DFT results

1. Y2BaGeN4 [Cmcm]: r2SCAN meta-GGA mean Bader basin volume (Ba) 23.1 Å³, mean Bader basin volume (Y) 13.1 Å³, mean Bader basin volume (Ge) 9.4 Å³, mean Bader basin volume (N) 16.3 Å³